Computed values

RPBE predicts that Pt on the Al site in RuAl in Pm-3m (remark: not checked against measurements) has a ΔEf relative to the most stable Pt site (Ru-rich limit set by E_f = 0 for a native defect) of 1.02 eV, a ΔEf relative to the most stable Pt site (Al-rich limit set by E_f = 0 for a native defect) of 3.10 eV and an E_f − E_f,min for Pt sites at mid-range chemical potentials of 2.06 eV.